DFT results

non-crystalline SnO2, reaction Sn-O + CH3OH → Sn-OCH3 + H-O of one molecule with one Sn-O bond, one bond selected for low product energy, r = 2.09 Å, CN(attacked Sn) = 6 O, CN(leaving O) = 3 Sn, angles to the bond at the leaving atom 106° and 124° by PBE0-D3(BJ) on r²SCAN+rVV10 geometries (remark: not checked against measurements; a learned potential made the glass; other bonds change too; the search is unsure in glasses with a metal) => pre-reaction complex (PRC) formation energy from the free gas molecule and the empty glass host 0.45 eV
amorphous SiO_x (x = 1.75) in a supercell of composition Si40O70, reaction Si-O + H2 → Si-H + H-O of one molecule with one Si-O bond, single site chosen for a low-energy product: bond length 1.63 Å, Si under attack with 4 O neighbors, departing O with 2 Si neighbors and a bond angle of 139° by r²SCAN on r²SCAN+rVV10 geometries (remark: not checked against measurements; the glass is a bond-switching model) => pre-reaction complex (PRC) formation energy from the free gas molecule and the empty glass host -0.02 eV
amorphous SiBCN with 8 at.% H (Si28B24N54C8H10 model), reaction Si-C + CH3OH → Si-OCH3 + H-C of one molecule with one Si-C bond, one bond selected for low ETS, r = 1.93 Å, θ(Si–C–X) = 95°/112°/129°, nearest neighbors of attacked Si: 3 N and 1 C, of leaving C: 2 B and 2 Si by rev-vdW-DF2 on r²SCAN+rVV10 geometries (remark: not checked against measurements; the glass is a bond-switching model; this glass's gap and easiest reactions may be those of defects) => pre-reaction complex (PRC) formation energy from the free gas molecule and the empty glass host -0.16 eV
non-crystalline Zr2Al2O7, reaction Zr-O + HBr → Zr-Br + H-O of one molecule with one Zr-O bond, for cleavage of one typical Zr–O bond of length 2.19 Å, Zr center bound to 7 O, departing O bound to 1 Al and 3 Zr, angles at O of 101°, 105° and 114° to the bond by r²SCAN+rVV10 (remark: not checked against measurements; a learned potential made the glass; other bonds change too; the search is unsure in glasses with a metal) => pre-reaction complex (PRC) formation energy from the free gas molecule and the empty glass host 4.03 eV
amorphous La2Si2O7, reaction La-O + NH3 → La-NH2 + H-O of one molecule with one La-O bond, at one 2.64 Å bond picked as typical, with the attacked La bonded to 8 O, and the leaving O to 1 Si and 3 La at angles of 94°, 98° and 113° to the bond by PBE0-D3(BJ) on r²SCAN+rVV10 geometries (remark: not checked against measurements; a learned potential made the glass; the search is unsure in glasses with a metal) => pre-reaction complex (PRC) formation energy from the free gas molecule and the empty glass host 0.09 eV
organosilicate glass (SiCOH) with CH2 as a quarter of its bridges (modelled as Si32C16O48H32), reaction Si-O + CH3OH → Si-OCH3 + H-O of one molecule with one Si-O bond, at one 1.62 Å bond picked as typical, with the attacked Si bonded to 3 O and 1 C, and the leaving O to 2 Si at an angle of 133° to the bond by r²SCAN on r²SCAN+rVV10 geometries (remark: not checked against measurements; the glass is a bond-switching model) => pre-reaction complex (PRC) formation energy from the free gas molecule and the empty glass host -0.37 eV
non-crystalline As2Se3, reaction As-Se + HF → As-F + H-Se of one molecule with one As-Se bond, representative scissile bond of 2.41 Å, attacked As center 3-fold coordinated by Se, departing Se 2-fold by As with a bond angle of 94° by rev-vdW-DF2 on r²SCAN+rVV10 geometries (remark: not checked against measurements; a learned potential made the glass) => pre-reaction complex (PRC) formation energy from the free gas molecule and the empty glass host -0.40 eV
borophosphosilicate glass with three B and two P to 14 Si (modelled as Si28B6P4O75), reaction P-O + HBr → P-Br + H-O of one molecule with one P-O bond, at one 1.58 Å bond picked as typical, with the attacked P bonded to 4 O, and the leaving O to 1 B and 1 P at an angle of 140° to the bond by PBE0-D3(BJ) on r²SCAN+rVV10 geometries (remark: not checked against measurements; the glass is a bond-switching model) => pre-reaction complex (PRC) formation energy from the free gas molecule and the empty glass host -0.40 eV
amorphous MgSiO3, reaction Mg-O + H2 → Mg-H + H-O of one molecule with one Mg-O bond, at one 2.21 Å bond picked as typical, with the attacked Mg bonded to 5 O, and the leaving O to 2 Si and 1 Mg at angles of 90° and 120° to the bond by r²SCAN+rVV10 (remark: not checked against measurements; a learned potential made the glass; other bonds change too; the search is unsure in glasses with a metal) => pre-reaction complex (PRC) formation energy from the free gas molecule and the empty glass host -0.06 eV
amorphous SiOCN with 11 at.% H (Si40O40N18C10H14 model), reaction Si-C + HCl → Si-Cl + H-C of one molecule with one Si-C bond, one bond selected for low ETS, r = 1.98 Å, θ(Si–C–X) = 101°/102°/140°, nearest neighbors of attacked Si: 3 O and 1 C, of leaving C: 2 H and 2 Si by r²SCAN+rVV10 (remark: not checked against measurements; the glass is a bond-switching model; includes a lasting rearrangement of the glass) => pre-reaction complex (PRC) formation energy from the free gas molecule and the empty glass host 0.17 eV
non-crystalline GeS2, reaction Ge-S + H2S → Ge-SH + H-S of one molecule with one Ge-S bond, representative scissile bond of 2.26 Å, attacked Ge center 4-fold coordinated by S, departing S 2-fold by Ge with a bond angle of 82° by rev-vdW-DF2 on r²SCAN+rVV10 geometries (remark: not checked against measurements; a learned potential made the glass) => pre-reaction complex (PRC) formation energy from the free gas molecule and the empty glass host 0.66 eV
non-crystalline Hf2Si2O5N2, reaction Hf-O + NH3 → Hf-NH2 + H-O of one molecule with one Hf-O bond, for cleavage of one 2.02 Å bond selected for a low transition-state energy, where the attacked Hf has 6 O neighbors and the departing O has 2 Hf neighbors, with an Hf–O–Hf angle of 104° by PBE0-D3(BJ) on r²SCAN+rVV10 geometries (remark: not checked against measurements; a learned potential made the glass; other bonds change too; the search is unsure in glasses with a metal; includes a lasting rearrangement of the glass) => pre-reaction complex (PRC) formation energy from the free gas molecule and the empty glass host -0.63 eV
non-crystalline La2O3, reaction La-O + H2 → La-H + H-O of one molecule with one La-O bond, at one 2.44 Å bond chosen for a low-lying TS, where the attacked La has 6 O neighbors and the leaving O has 4 La, at 90°, 119° and 137° to the bond by PBE0-D3(BJ) on r²SCAN+rVV10 geometries (remark: not checked against measurements; a learned potential made the glass; the search is unsure in glasses with a metal) => pre-reaction complex (PRC) formation energy from the free gas molecule and the empty glass host -0.06 eV